Calculated properties

spin-polarised G₀W₀@HSE06 run on Cu2ZnMnIn2O6 (Pm) finished: E(lowest unoccupied d) − E_CBM (G₀W₀/HSE06) = 4.32 eV
spin-polarised G₀W₀@HSE06 run on Cu3Mn2SbO6 (C2/m), start: HSE06 finished: E(lowest unoccupied d) − E_CBM (G₀W₀/HSE06) = 2.87 eV
spin-polarised G₀W₀@HSE06 run on SrGe2VO6 (C2) finished: E(lowest unoccupied d) − E_CBM (G₀W₀/HSE06) = 0.00 eV
spin-polarised G₀W₀@HSE06 run on Cu3MnInSnO6 (C2), start: HSE06 finished: E(lowest unoccupied d) − E_CBM (G₀W₀/HSE06) = 3.40 eV